Calculated properties

GAM predicts that Ta-site Lu (Lu_Ta) in theta-TaN (substitution level 1/18) has a substitution energy E_sub of 1.4 eV. PBEsol predicts that Sn-site Al (Al_Sn) in rhombohedral Sn₃PtS₇Te (R3m, no. 160) (substitution level 1/6) has a substitution energy E_sub of -1.0 eV. r2SCAN predicts that O-site As (As_O) (next to 2 Mo and 1 Zn) in hexagonal Zn₂Mo₃O₈ (P6₃mc, no. 186) (substitution level 1/16) (remark: doubtful: the reference from which the result counts may be unsound) has a substitution energy E_sub of 5.6 eV. r²SCAN+SOC predicts that In-site Pb (Pb_In) in tetragonal Au₂CuIn (I-4m2, no. 119) (substitution level 1/9) (remark: doubtful: it includes the strain energy of another functional's geometry) has a substitution energy E_sub of 1.1 eV. LDA gives Cd substituting for Zn (site 1 of 3) in CaZn11 (I41/amd) (1 in 22) (remark: doubtful: it includes the strain energy of another functional's geometry) a substitution energy E_sub of 0.1 eV. PET-OMat-S (machine-learned potential) gives Fe-site Pt (Pt_Fe) (site 1 of 4) in cubic Fe₁₃Ge₃ (Pm-3m, no. 221) (substitution level 1/26) a substitution energy E_sub of 0.4 eV. HSE06 predicts that I substituting for Te (4-fold site) in K6InTe4Cl (P63mc) (1 in 8) (remark: doubtful: it includes the strain energy of another functional's geometry) has a substitution energy E_sub of 0.4 eV. r²SCAN+SOC predicts that Nb-site Ru (Ru_Nb) in Cr3Si-type Nb₃Al (substitution level 1/24) has a substitution energy E_sub of -0.9 eV. LDA gives S-site P (P_S) (site 3 of 3) in monoclinic CdZn₃S₃Te (Cm, no. 8) (substitution level 1/12) (remark: doubtful: it includes the strain energy of another functional's geometry) a substitution energy E_sub of 1.4 eV. HSE06 predicts that Cd-site In (In_Cd) in stannite-type Cu₂CdSnTe₄ (substitution level 1/4) (remark: doubtful: it includes the strain energy of another functional's geometry) has a substitution energy E_sub of 0.8 eV. HSE06 predicts that O-site S (S_O) in cubic Ra₂ScPtO₆ (Fm-3m, no. 225) (substitution level 1/24) (remark: doubtful: the cell isn't fully relaxed) has a substitution energy E_sub of 2.7 eV. r2SCAN predicts that Al-site Ga (Ga_Al) (site 1 of 6) in monoclinic TaNb₃Al₁₂ (P2/m, no. 10) (substitution level 1/24) has a substitution energy E_sub of 0.1 eV.